DFT results

| Crystal | Space group | Case | Functional | Remark | Electron effective mass [m₀] |
|---|---|---|---|---|---|
| SrPtCl6 | R-3m, No. 166 | - | HSE06+D3 | doubtful: it relaxed to a cell whose proportions differ from the given one's by over 8% | 0.43 |
| CS2 | P42/mnm | - | rVV10 | - | 1.02 |
| C2H6N10O2 | P-1, No. 2 | +2% isotropic strain within the (001) plane | r2SCAN+D3(BJ) | doubtful | 4.31 |
| La2YIn3S6 | C2/m, No. 12 | biaxially strained by +2.25% in the (010) plane, cell otherwise fixed | DFT (r2SCAN) | doubtful | 1.88 |